At the DFT (r2SCAN) level, TiVN in Pnma shows a magnetic moment of 0.00 μB/atom.

At the DFT (r2SCAN) level, Ba2BeB6O12 in I-42m shows a magnetic moment of 0.00 μB/atom.

At the DFT (r2SCAN) level, LiMn2CuP2 in P-4m2 shows a magnetic moment of 0.00 μB/atom.

At the r2SCAN+rVV10 level, MgZn2MnTe4 in I-42m shows a magnetic moment of 0.00 μB/atom.